(100) LuFe4Ge2 surface [No. 136], d_slab = 10.5 Å by WC → E_vac − E_F 4.39 eV
PtIn5 [I4/mcm], (100) surface, 10.5 Å film by DFT-r2SCAN → E_vac − E_F 4.09 eV
(100) BaNi3Ga2 surface [No. 2], d_slab = 8.2 Å by DFT-PBEsol → E_vac − E_F 2.98 eV
Ca3Mg2Al7, (100) thin film, ≈14-Å-thick layer with the outermost Al substituted by Sn, indices in the ordered crystal's lattice basis by DFT (LDA) (remark: doubtful: a label or description may not fit the structure that was computed) → E_vac − E_F 3.64 eV